{"compound": "La2Pd3AuAs4", "space_group": "P-4m2", "system": "neutral vacant As site (site 3 of 3), 30-atom cell, from the pure elements", "method": "MACE-MPA-0 (machine-learned potential)", "formation energy E_f [eV]": 1.31}
{"compound": "LaPtSb", "space_group": "P63mc", "system": "neutral vacant Sb site, 24-atom cell, from the pure elements", "method": "PET-MAD-S 1.6 (machine-learned potential)", "formation energy E_f [eV]": 3.04}
{"compound": "SnGeSeTe", "space_group": "Pm", "system": "neutral Se-on-Te antisite, 32-atom cell, from the pure elements", "method": "PBEsol", "formation energy E_f [eV]": -0.23}
{"compound": "Cs2TcBr4I2", "space_group": "I4/mmm", "system": "neutral vacant Tc site, 36-atom cell, from the pure elements", "method": "vdW-DF3-opt1", "remark": "doubtful: it includes the strain energy of another functional's geometry", "formation energy E_f [eV]": 2.51}
{"compound": "RbCuMnTe2", "space_group": "Imm2", "system": "neutral vacant Mn site, 30-atom cell, from the pure elements", "method": "SOGGA", "remark": "doubtful: it includes the strain energy of another functional's geometry", "formation energy E_f [eV]": 0.87}
{"compound": "CsCaSbCl6", "space_group": "P312", "system": "neutral O interstitial, 27-atom cell, from the pure elements", "method": "LDA", "remark": "doubtful: it includes the strain energy of another functional's geometry", "formation energy E_f [eV]": 0.13}
{"compound": "La2Ni2GeSi", "space_group": "P4mm", "system": "neutral vacant Ni site, 24-atom cell, from the pure elements", "method": "rev-vdW-DF2", "remark": "doubtful: it includes the strain energy of another functional's geometry", "formation energy E_f [eV]": 1.41}
{"compound": "In5NP4", "space_group": "Cm", "system": "neutral vacant P site (site 3 of 4), 30-atom cell, from the pure elements", "method": "PET-OMat-S+D3(BJ) (machine-learned potential)", "formation energy E_f [eV]": 1.76}
{"compound": "CaYPd4Ga2", "space_group": "P-6m2", "system": "neutral vacant Ca site, 32-atom cell, from the pure elements", "method": "r2SCAN", "formation energy E_f [eV]": 3.29}
{"compound": "Cu7Al", "space_group": "Fm-3m", "system": "neutral antisite Al on the Cu sublattice (next to 2 Al and 10 Cu), 32-atom cell, Cu-rich", "method": "LDA", "remark": "doubtful: it includes the strain energy of another functional's geometry", "formation energy E_f [eV]": 0.25}
{"compound": "ZrNbCGe", "space_group": "P-3m1", "system": "neutral antisite Ge on the Nb sublattice, 32-atom cell, from the pure elements", "method": "PET-MAD-S 1.6 (machine-learned potential)", "formation energy E_f [eV]": 4.33}
{"compound": "Ga3NP2", "space_group": "I-4m2", "system": "neutral antisite N on the P sublattice, 30-atom cell, from the pure elements", "method": "HSE06", "remark": "doubtful: it includes the strain energy of another functional's geometry", "formation energy E_f [eV]": 0.28}